Simulation summary

WMoS$_2$Te$_2$ (space group P$\bar{6}$m2, #187) (+1% [0001] uniaxial strain, lateral dimensions fixed) was studied in PBE+D3(BJ), where its elastic strain energy equals 0.340 meV per atom and its applied uniaxial stress (σ > 0 for tension) equals 0.653 GPa.
Within PBE, Ca3Zn6As3BiP2 (space group P31m) (-1.6% uniaxial strain along [11-20]) is found to have an elastic strain energy of 1.912 meV per atom and an applied uniaxial stress (σ > 0 for tension) of -1.673 GPa.
Ba$_2$HgCuO$_4$ (space group P4/mmm, #123) (ε$_{biax}$ = +0.8% in the (100) plane) was studied in PET-OMat-S (machine-learned potential), where its elastic strain energy equals 0.879 meV per atom and its mean in-plane stress σ$_∥$ (positive = tensile) equals 0.943 GPa.
Within PBEsol, Ga$_3$AlN$_4$ (space group Pm, #6) ((001) in-plane biaxial strain of -3%, no out-of-plane cell relaxation) is found to have an elastic strain energy of 31.27 meV per atom and a mean in-plane stress σ$_∥$ (positive = tensile) of -15.74 GPa.
Sn$_3$GeO$_8$ (space group Immm, #71) (+0.75% uniaxial strain parallel to [010]) was studied in rigid-ion Morse (force field), where its elastic strain energy equals 0.694 meV per atom and its applied uniaxial stress (σ > 0 for tension) equals 2.603 GPa.
BaCdBiF (space group P4/nmm, #129) (+1% uniaxial strain parallel to [001]) was studied in r2SCAN, where its elastic strain energy equals 0.243 meV per atom and its applied uniaxial stress (σ > 0 for tension) equals 0.286 GPa.
Within SevenNet-l3i5 (machine-learned potential), Mg$_2$AuCu$_3$ (space group R$\bar{3}$m, #166) (ε$_{biax}$ = -0.75% in the (0001) plane) is found to have an elastic strain energy of 0.729 meV per atom and a mean in-plane stress σ$_∥$ (positive = tensile) of -1.009 GPa.
Within PBE+D3, sodium aluminum hydride (space group I4$_1$/a, #88) (ε$_{biax}$ = -3% in the (001) plane) is found to have an elastic strain energy of 3.849 meV per atom and a mean in-plane stress σ$_∥$ (positive = tensile) of -1.672 GPa.
vaesite (nickel disulfide) ((001) in-plane biaxial strain of +2%, no out-of-plane cell relaxation) was studied in PET-MAD-S 1.6 (machine-learned potential), where its elastic strain energy equals 7.593 meV per atom and its mean in-plane stress σ$_∥$ (positive = tensile) equals 3.935 GPa.
Ge$_3$Si$_2$ (space group R$\bar{3}$m, #166) ((0001) in-plane biaxial strain of +2.4%, no out-of-plane cell relaxation) was studied in GFN1-xTB (tight binding), where its elastic strain energy equals 13.81 meV per atom and its mean in-plane stress σ$_∥$ (positive = tensile) equals 3.655 GPa.
Within PET-OMAD-S (machine-learned potential), TaNb$_3$C$_2$N$_2$ (space group Pmm2, #25) ((001) in-plane biaxial strain of +1.5%, no out-of-plane cell relaxation) is found to have an elastic strain energy of 10.82 meV per atom and a mean in-plane stress σ$_∥$ (positive = tensile) of 10.20 GPa.
In4SbP3 (space group P-43m) (+4.5% biaxial strain in the (001) plane) was studied in GFN1-xTB (tight binding), where its elastic strain energy equals 19.83 meV per atom and its mean in-plane stress σ$_∥$ (positive = tensile) equals 2.483 GPa.
Within PET-MAD-S 1.6 (machine-learned potential), CsAgO (space group I4/mmm) (-2% biaxial strain in the (001) plane) is found to have an elastic strain energy of 3.233 meV per atom and a mean in-plane stress σ$_∥$ (positive = tensile) of -1.017 GPa.
Na$_2$TaNbO$_6$ (space group R3, #146) (ε$_{biax}$ = -2% in the (0001) plane) was studied in PBE, where its elastic strain energy equals 9.953 meV per atom and its mean in-plane stress σ$_∥$ (positive = tensile) equals -5.879 GPa.
Within LDA, MoSeTe (space group P$\bar{6}$m2, #187) ((0001) in-plane biaxial strain of -3%, no out-of-plane cell relaxation) is found to have an elastic strain energy of 28.36 meV per atom and a mean in-plane stress σ$_∥$ (positive = tensile) of -7.268 GPa.
Within MACE-MPA-0+D3(BJ) (machine-learned potential), PbSiAs$_2$ (space group R3m, #160) (ε$_{biax}$ = -0.75% in the (0001) plane) is found to have an elastic strain energy of 0.368 meV per atom and a mean in-plane stress σ$_∥$ (positive = tensile) of -0.287 GPa.